Computed values

Conduction-band electrons in orthorhombic ZrRhP (Pnma, No. 62) was studied in HSE06 + spin-orbit coupling, where its thermoelectric power (TEP) at 900 K with doping of 1e+18 per cubic centimetre equals -16 μV/K, its thermoelectric power (TEP) at 900 K with doping of 1e+19 per cubic centimetre equals -18 μV/K, its thermoelectric power (TEP) at 900 K with doping of 1e+20 per cubic centimetre equals -33 μV/K and its thermoelectric power (TEP) at 900 K with doping of 1e+21 per cubic centimetre equals -51 μV/K.